Calculated properties

SG4 gives barium strontium tantalum nitride (BaSr2TaN3) (space group Amm2, no. 38) (remark: doubtful: it includes the strain energy of another functional's geometry) a mixing enthalpy with respect to Cmcm Sr3TaN3 and Cmcm Ba3TaN3 of 18.58 meV atom⁻¹.